DFT results

lanthanum lutetium tantalum oxide LaLuTa₂O₈ (C2)
functional: MACE-MPA-0 (machine-learned potential)
bulk modulus: 143 GPa

Ba₃SnS₄O (R3m)
functional: DFT (PBEsol)
calculated band gap: 2.30 eV

ordered In₀.₂Al₀.₈P₀.₂As₀.₈ (R3m), uniaxial strain ε = -1.5% along [0001]
functional: SevenNet-l3i5 (machine-learned potential)
energy relative to the unstrained cell: 1.680 meV/atom
uniaxial stress, positive in tension: -1.489 GPa

lutetium bismuth oxide LuBiO₃ (R-3), at a pressure of 2 GPa
functional: DFT (PBEsol)
lowest optical phonon at the zone centre (negative if imaginary): 102.1 cm⁻¹
mean electronic relative permittivity: 5.697
long-wavelength refractive index (mean over directions): 2.387
birefringence (extraordinary less ordinary index): -0.054

NbSi₄GeC₄ (Cm)
functional: HSE06 hybrid DFT
volume: 12.5 Å³/atom

MgYScHfO₆ (R3)
functional: DFT (PBEsol)
shear modulus (Hill average): 72.38 GPa
Young's modulus (Hill average): 187.4 GPa
elastic constant C11: 278.0 GPa
elastic constant C12: 135.9 GPa
elastic constant C13: 87.52 GPa
elastic constant C33: 216.1 GPa

gadolinium indium oxide GdInO₃ (R-3c)
functional: r2SCANh
calculated band gap: 4.11 eV

La2Ru3Mn (R-3m)
functional: SevenNet-l3i5 (machine-learned potential)
elastic constant C11: 148.1 GPa
elastic constant C12: 125.3 GPa
elastic constant C13: 112.2 GPa
elastic constant C33: 149.6 GPa
elastic constant C44: 0.08 GPa

alpha-CdP₂, -1.2% equibiaxial strain in (001)
functional: HSE06 hybrid DFT
longest distance from P to its first shell of neighbours: 2.203 Å
strain normal to the (001) plane: 1.143 %

MgCd4Te5 (I-4m2)
functional: DFT (PBEsol)
bulk modulus: 40 GPa

NaFePb2O6 (R3)
functional: r2SCAN meta-GGA
lowest optical phonon at the zone centre (negative if imaginary): 91.61 cm⁻¹

tin lead silicide Sn₃Pb₃Si₂ (P3m1), +1% equibiaxial strain in (0001)
functional: PET-OMat-S (machine-learned potential)
remark: without LO-TO splitting
top optical phonon: 386 cm-1